Calculated properties

* monoclinic SrPuO2Br (P2_1/m, no. 11): r²SCAN+U Br 4p electron count per atom (filled states) 5.5, Br 4p-band center vs. VBM (occupied states) -4.50 eV
* tetragonal TiMnCo2Ir2In2 (P-4m2, no. 115): DFT (r2SCAN) resistivity × MFP, worst axis 39.6 ×10⁻¹⁶ Ω m², spin polarization of the current 37 %
* tetragonal BiOCl: r²SCAN + spin-orbit coupling energy separation of the spin-split valence bands 0.00 meV, valence-band spin-splitting coefficient α 0.00 eV Å, CB spin splitting 0.00 meV, spin-splitting parameter α of the conduction band 0.00 eV Å
* Ba4Ti2IrO10 (Cmce): hybrid DFT (HSE06) theoretical band gap 1.57 eV
* orthorhombic Li5AlO4 (Pmmn, no. 59): DFT (r2SCAN) main component Vzz of the EFG tensor at Al 0.87 ×10²¹ V/m², ηQ(Al) 0.63, modulus of the aluminum nuclear quadrupole coupling e²Qq/h 3.09 MHz, highest ν_NQR(Al) 0.868 MHz
* monoclinic Sc2TiTe4 (C2/m, no. 12): r²SCAN+rVV10 electron DOS mass mde 1.3 m₀, effective DOS Nc (T = 300 K) 3.7e+19 cm^-3, energy difference from the first conduction band to the next with the same spin 0.14 eV, hole effective mass mh* 1.0 m₀, density of states effective mass of holes 1.1 m₀, valence band effective density of states Nv at 300 K 3e+19 cm^-3
* monoclinic K3GeTe3 (C2/c, no. 15): r²SCAN + spin-orbit coupling energy separation of the spin-split valence bands 0.00 meV, valence-band spin-splitting coefficient α 0.00 eV Å, CB spin splitting 0.00 meV, spin-splitting parameter α of the conduction band 0.00 eV Å
* trigonal RbKHg2As2 (P-3m1, no. 164): r²SCAN+rVV10 solar absorptance of an opaque sample 68 %, daylight transmittance of a 10 nm film 49 %, width of the hyperbolic region 0.00 eV, mean imaginary dielectric constant ε₂ due to interband transitions at wavelengths of 800 to 2500 nm 7.7